Computed values

transition-state theory on rev-vdW-DF2//r²SCAN+rVV10 run on a-SiO2 with a surface OH coverage of 4.1 per nm², H2O adsorbed on a full inhibitor layer of (dimethylamino)trimethylsilane (bound by SiMe3(NMe2) + H* → SiC3H9* + C2H7N; 2.8 per nm²), 1.45 nm² cell (remark: r2SCAN+rVV10 missed its lab check on layers' densities and losses; one patch of a glass that a learned potential made; the slab has a lower form) finished: Arrhenius activation energy of molecular desorption (250 °C) = 0.38 eV, log10 of the rate constant of molecular desorption in s⁻¹ (150 °C) = 10.8, log10 of the rate constant of molecular desorption in s⁻¹ (250 °C) = 11.7, log10 of the rate constant of molecular desorption in s⁻¹ (350 °C) = 12.3, log10 of the rate constant of molecular desorption in s⁻¹ (450 °C) = 12.6